The Ta_Hf-Y_Hf associate in monoclinic HfO2 (P21/c) (charge -1, spin 1/2, about C1 symmetry, nucleus: Hf with 7 O at 2.04 to 2.24 Å, 3.41 Å from the atom with the most spin) was studied in PBEsol on HSE06 geometries, where its ∫(ρ↑ − ρ↓) dV over the atom's Voronoi cell equals 0.013 electrons.
Carbon on the silicon site adjacent to vanadium substituting for silicon in 4H-SiC (P63mc) (4H polytype, charge -1, spin 1, on the quasi-cubic site of Si and the quasi-cubic site of Si, about C1 symmetry, nucleus: V with 4 C at 2.01 to 2.05 Å, part of the defect and with the most spin) was studied in HSE06, where its ∫(ρ↑ − ρ↓) dV over the atom's Voronoi cell equals 1.873 electrons, its PAW-sphere s spin population of the atom equals 0.016 electrons, its site-projected net spin of p character (PAW sphere) equals 0.008 electrons and its d contribution to the site's PAW-sphere spin magnetisation equals 1.801 electrons.
The Al_Zr-W_Hf associate in HfZrO4 (Pc) (polar orthorhombic phase, Hf and Zr in alternate (001) planes, charge 0, spin 1/2, about C1 symmetry, nucleus: Hf with 7 O at 2.06 to 2.30 Å, 3.44 Å from the atom with the most spin) was studied in r2SCAN on HSE06 geometries, where its ∫(ρ↑ − ρ↓) dV over the atom's Voronoi cell equals 0.004 electrons.
The F_O-In_Sn associate in rutile SnO2 (charge +1, spin 1/2, about Cs symmetry, nucleus: Sn with 6 O at 2.04 to 2.09 Å, 4.79 Å from the atom with the most spin, mean of 2 alike) was studied in DD-PBE0 on HSE06 geometries, where its ∫(ρ↑ − ρ↓) dV over the atom's Voronoi cell equals 0.000 electrons.
Within PBEsol on HSE06 geometries, S on Si's site next to Sb on Si's site in diamond cubic Si (Fd-3m) (charge 0, spin 1/2, about C3v symmetry, nucleus: Si with 4 Si at 2.35 to 2.36 Å, 3.86 Å from the atom with the most spin, mean of 3 alike) (remark: the cell is far too small for this state) is found to have a ∫(ρ↑ − ρ↓) dV over the atom's Voronoi cell of 0.010 electrons.
The C_Ge-V_Ge associate in diamond-cubic Ge (at the measured lattice, charge -2, spin 1, about Cs symmetry, nucleus: Ge with 4 Ge at 2.44 to 2.48 Å, 3.55 Å from the atom with the most spin) was studied in HSE06, where its ∫(ρ↑ − ρ↓) dV over the atom's Voronoi cell equals 0.041 electrons, its PAW-sphere s spin population of the atom equals 0.004 electrons and its site-projected net spin of p character (PAW sphere) equals 0.024 electrons.
Within PBEsol on HSE06 geometries, La on Zr's site next to N on O's site in monoclinic ZrO2 (P21/c) (charge -1, spin 1/2, on the O site with 4 Zr at a mean 2.21 Å, about C1 symmetry, nucleus: La with 6 O at 2.24 to 2.46 Å and 1 N at 2.44 Å, part of the defect, 2.44 Å from the atom with the most spin) (remark: this charge is never the stable one) is found to have a ∫(ρ↑ − ρ↓) dV over the atom's Voronoi cell of 0.054 electrons.
Cr_Ga in zinc-blende GaP (F-43m) (charge -2, spin 5/2, about Td symmetry, nucleus: Cr with 4 P at 2.40 Å, part of the defect and with the most spin) was studied in DD-PBE0 on HSE06 geometries, where its ∫(ρ↑ − ρ↓) dV over the atom's Voronoi cell equals 4.108 electrons.
The N_O-H_i associate in bixbyite Y2O3 (charge +1, spin 1/2, about C1 symmetry, nucleus: Y with 5 O at 2.19 to 2.29 Å, 1 H at 2.43 Å and 1 N at 2.44 Å, 2.44 Å from the atom with the most spin) was studied in r2SCAN on HSE06 geometries (remark: this charge is never the stable one), where its ∫(ρ↑ − ρ↓) dV over the atom's Voronoi cell equals 0.024 electrons.